Calculated properties

At the r2SCAN+rVV10 level, Al2AsBi (I-42d, no. 122) shows a ρ_calc of 5.23 g cm⁻³, a formation energy with respect to competing phases of 44 meV/atom and an atomization energy per atom of 3.53 eV per atom.
According to DFT-r2SCAN, Na7NbO6 (P213, no. 198) has a computed energy gap of 2.57 eV.
At the DFT-r2SCAN level, O5Sr4Zn (Pnma, no. 62) shows a magnetic moment per atom of 0.00 μ_B/atom.
According to DFT-r2SCAN, BeMgO4Si (Pc, no. 7) has a ρ_calc of 2.87 g cm⁻³, a formation energy with respect to competing phases of 48 meV/atom and an atomization energy per atom of 6.07 eV per atom.
According to DFT-HSE06, columbite-type CdO6V2 has a computed smallest direct band-gap energy E_g,dir of 3.73 eV.
According to r2SCAN+DMFT at 600 K, Cu5FeRh6O13 (P-6m2) (double counting: following, kelvin: 600) has a DMFT magnetic-ion character of the band-edge states (lesser of the two edge values, 0 if there is no gap or a broad band defines it) of 0.00 %.
At the DFT-r2SCAN level, AsCoNa (P4/nmm, no. 129) shows a ρ_calc of 4.98 g cm⁻³, a formation energy with respect to competing phases of 19 meV/atom, an atomization energy per atom of 3.22 eV per atom and a DOS at E_F of 0.64 per eV per atom.
According to DFT-HSE06, PtGeF6 (Fm-3m) has a computed smallest direct band-gap energy E_g,dir of 3.27 eV.
According to r2SCAN+rVV10, H3InO3 (R-3, no. 148) has an atomic volume of 8.9 Å^3/atom.
At the r2SCAN+rVV10 level, Fe2Ga4Mg3Te12 (I-42m, no. 121) shows a formation energy of -0.45 eV per atom.
At the r2SCAN+U level, NaCoTaO4 (P21/c) shows a formation energy of -2.45 eV per atom.
At the DFT-r2SCAN level, Cr3Si5Zr2 (Ima2, no. 46) shows a site magnetic moment (max.) of 2.69 μB, a saturation magnetisation μ_0M_s of 0.00 T, an absolute spin polarisation at the Fermi level of 0.00 % and an energy advantage of parallel spin alignment over the best alternative arrangement of -70 meV per magnetic atom.
According to r2SCAN+rVV10, LaLuTe3 (Cmcm, no. 63) has a magnetic moment per atom of 0.00 μ_B/atom.
At the r2SCAN+rVV10 level, BiSe2 (C2/m) shows a magnetic moment per atom of 0.00 μ_B/atom.
According to r2SCAN+U, LiCr2Re2F15 (C2/c) has a site magnetic moment (max.) of 2.28 μB, a saturation magnetisation μ_0M_s of 0.00 T and an energy advantage of parallel spin alignment over the best alternative arrangement of -19 meV per magnetic atom.
According to r2SCAN+rVV10, HfInPSe6 (P1, no. 1) has an atomic volume of 25.8 Å^3/atom.
At the DFT-r2SCAN level, C4FeSc3 (Immm, no. 71) shows a magnetic moment per atom of 0.06 μ_B/atom.
At the DFT-r2SCAN level, the (010) surface of ScNi2Pd4 (P21/m) shows a work function of 4.53 eV.
According to DFT-PBEsol, CoPd5Si3 (Amm2, no. 38) has a formation energy of -0.63 eV per atom.
At the DFT-r2SCAN level, BCo (Cmcm, no. 63) shows a compression modulus of 301 GPa.
According to DD-r2SCANH with spin-orbit coupling, Mg2N3Nb (Cc, no. 9) has an energy by which the lowest direct gap exceeds the band gap with the DD-r2SCANH functional of 0.22 eV.
At the DFT-r2SCAN level, the (111) surface of TeO3 (Fddd) shows a surface energy of 0.48 J m⁻².
At the DFT-r2SCAN level, the (013) BeNiW surface (Pnma, no. 62) (no spin) shows a work function of 4.79 eV.
According to r2SCAN+rVV10, ZnNi3S4 (Pm-3n) has an atomic volume of 15.0 Å^3/atom.